Simulation summary

- BiScGaO4 (space group R-3m): r²SCAN lowest principal plasma energy 0.00 eV, second-largest principal plasma energy ħω_p as a fraction of the largest 1, planar-surface α_s 62 %, visible light transmittance of a film 10 nm thick 75 %, negative of the ratio of the real to the imaginary part of the permittivity at 633 nm 0.00, reflectivity at 633 nm 13 %
- Hg2TeF5 (space group C2): r2SCAN+rVV10 mean atomic volume 19.3 Å³/atom
- TlPd2Fe6LaSb24 (space group P2): GGA-PBEsol bulk modulus 97 GPa
- yttrium tantalum iridium antimonide YTaIr2Sb2 (space group Pmm2): r²SCAN ΔH_f -0.82 eV/atom
- OsIr3Al4 intermetallic (space group Im-3m), (100) facet: r²SCAN electron work function 4.29 eV
- DyYbMg4Cd2 (space group P-4m2): r2SCAN, Reuss's bound at 300 K bulk modulus in the Reuss approximation at T = 300 K from the r2SCAN meta-GGA 43.4 GPa
- SrRh2O4 (space group P21/m): r²SCAN bulk modulus 135 GPa
- Mo4TcGeB2 (space group I4/mcm): isotropic Eliashberg theory in r2SCAN isotropic Eliashberg T_c 15.8 K
- Mg4Se3S (space group R3m): r2SCAN+rVV10 shear modulus μ 45 GPa, Young's modulus E 112 GPa
- strontium titanium tantalum oxide Sr4TiTa3O12 (space group P4/mcc): r²SCAN net magnetization 0.00 Bohr magnetons per atom
- BaCu2 intermetallic (space group P6/mmm): r²SCAN crystal density 5.97 g/cc, energy above the convex hull of competing phases 42 meV/atom, cohesion energy 3.26 eV/atom, DOS at the Fermi level 0.43 per eV per atom
- MnCo2Ga3 (space group P4/mmm): r²SCAN second-largest principal plasma energy ħω_p as a fraction of the largest 1, planar-surface α_s 46 %, visible light transmittance of a film 10 nm thick 29 %, negative of the ratio of the real to the imaginary part of the permittivity at 633 nm 0.00, reflectivity at 633 nm 50 %, reflectivity difference ΔR between polarisations at λ = 633 nm 3 points